Computed values

Calculations on polar orthorhombic (Pca21) Hf0.5Zr0.5O2 with Sc on 12.5% of the cation sites and compensating vacancies on 3.12% of the O sites (clamped to the polar phase's (001) plane at 0% biaxial strain, in its own lowest orientation, one quasi-random Hf14Zr14Sc4O62 cell) with HSE06 on r2SCAN+rVV10 geometries (remark: not checked against measurements) yield a shift of the highest occupied level from its position in the polar Pca2_1 film, using anion alignment of 0.00 eV and a ΔE_CBM vs polar Pca21 film (anion alignment) of 0.00 eV. With HSE06 on r2SCAN+rVV10 geometries, we obtain for Pca2₁ Hf0.5Zr0.5O2 with 6.25% Lu on cation sites, compensated by vacancies on 1.56% of O sites (Hf15Zr15Lu2O63 SQS supercell, one configuration, matched to the polar phase's (111) plane at +2% biaxial strain, own lowest-energy orientation) (remark: not checked against measurements) a shift of the highest occupied level from its position in the polar Pca2_1 film, using anion alignment of 0.00 eV and a ΔE_CBM vs polar Pca21 film (anion alignment) of 0.00 eV.